Simulation summary

When Cl_Si at the (131) twin boundary in C54 TiSi₂ (replacing Si at 0.5 Å from the GB plane, one solute per 0.73 nm² of boundary, axes chosen so that a < b < c) is calculated with r2SCAN (remark: not checked against measurements), the segregation energy from a substitutional site in bulk TiSi2 (negative if bound) is -0.36 eV.